Calculated properties

| compound | symmetry | case | theory | remark | result |
|---|---|---|---|---|---|
| TiHfSe2Te2 | - | ultrathin sheet, -2% biaxial strain in its plane | PBEsol | - | density of states within about 0.2 eV of the Fermi level 0.395 states/eV per atom; energy relative to the unstrained cell 7.051 meV/atom; mean in-plane stress, positive in tension -1.392 N/m |
| Zn3FeY4Dy6 | P6_3/mmc | - | PBE | - | volume 26 Å³ per atom |
| Mo3HfN4 | P-3m1 | - | PBE | - | volume 11 Å³ per atom |
| In2Sc2YN5 | R3m | R3m order with 12% unlike pairs | PBEsol | - | electron effective mass 0.50 electron masses |
| Cu7In3 | C2 | - | rSCAN | - | density of states within about 0.2 eV of the Fermi level 0.252 states/eV per atom |
| Nb2Ti3ZrN6 | P4/mmm | +1.5% uniaxial strain along [100] | r2SCAN | - | density of states within about 0.4 eV of the Fermi level 0.436 states/eV per atom; energy relative to the unstrained cell 2.873 meV/atom; uniaxial stress, positive in tension 5.899 GPa |
| NiRuErSi2 | I-4m2 | - | PBE | - | formation energy -0.8 eV per atom |
| Ti8Si5Ge3 | Pm | -1% biaxial strain in the (001) plane | PBEsol | - | volume 15 Å³ per atom |
| SnZrPb2O6 | I4mm | - | PBEsol | - | energy relative to the Pmm2 order -14.45 meV/atom |
| GeSiN2 | R3m | - | PET-MAD-S 1.6+D3(BJ) (machine-learned potential) | without LO-TO splitting | highest zone-center phonon 959 cm⁻¹ |
| CdBeSSe | P3m1 | - | RPBE+U | without LO-TO splitting | highest zone-center phonon 497 cm⁻¹ |
| Ga2PSb | P-4m2 | on the lattice of Ga2AsSb | HSE06 | - | calculated band gap 0.7 eV |